Computed values

We ran WC on Sb on the Si site ($\mathrm{Sb_{Si}}$) (site 1 of 3) in calcium metasilicate-walstromite (substitution level 1/6) and found that its theoretical largest gap near E$_F$ is 2.727 eV and its theoretical energy separation between the highest filled and lowest empty states is 0.407 eV.

We ran PET-OMat-S (machine-learned potential) on RhIn$_3$ (space group Pnma) and found that its formation energy is -0.28 eV/atom.